First-principles data

Calculations on the (110) face of zinc-blende InAs with RPBE (remark: on (110), C nearest to In, O to As and In) yield a RPBE dissociative adsorption energy of CO2 (adjacent fragments) of 1.85 eV.